Compound & Symmetry & Theory & Remark & Result \\
\hline
Ti$_4$YLa$_4$N$_{10}$ & I4/mmm & r2SCAN meta-GGA & - & theoretical density 6.03 g/cm^3; signed distance to the hull of all other phases (positive above) 26 meV per atom; E$_{coh}$ 6.27 eV atom⁻¹; D(E$_F$) 0.22 per eV per atom \\
Y4InN5 & I4/mmm & r2SCAN meta-GGA & - & total magnetic moment per atom 0.00 Bohr magnetons per atom \\
Re$_3$La$_2$O$_9$ & P-3c1 & HSE06 hybrid DFT & - & enthalpy of formation -2.19 eV atom⁻¹ \\
ZrAg4As3 & Cm & r²SCAN+rVV10 & - & theoretical density 8.27 g/cm^3; signed distance to the hull of all other phases (positive above) 45 meV per atom; E$_{coh}$ 3.81 eV atom⁻¹; D(E$_F$) 0.20 per eV per atom \\
In$_3$Te$_4$I & C2 & r²SCAN+rVV10 & - & incompressibility 20 GPa \\
LaAu2InO4 & P-1 & r2SCAN meta-GGA & - & enthalpy of formation -1.75 eV atom⁻¹ \\
BaAgNiMn3F11 & R3c & r2SCAN meta-GGA & - & volume 13.3 Å³ per atom \\
CrW$_4$ & R-3m & r2SCAN meta-GGA & - & volume 15.1 Å³ per atom \\
MnCoNaRbSe$_3$ & P-1 & r2SCAN meta-GGA & the magnetic order is undecided & total magnetic moment per atom 0.07 Bohr magnetons per atom \\
V4CrRh & Cmmm & r2SCAN meta-GGA & - & theoretical density 7.65 g/cm^3; E$_{coh}$ 4.81 eV atom⁻¹; D(E$_F$) 0.572 per eV per atom \\
RhNbGe & Pnma & r2SCAN meta-GGA & - & theoretical density 9.66 g/cm^3; signed distance to the hull of all other phases (positive above) -109 meV per atom; E$_{coh}$ 5.92 eV atom⁻¹; D(E$_F$) 0.20 per eV per atom \\
AgFe$_2$Ge & P-3 & r2SCAN meta-GGA & - & highest magnetic moment on any atom 2.73 μB; absolute value of the spin polarization at E$_F$ 1 % \\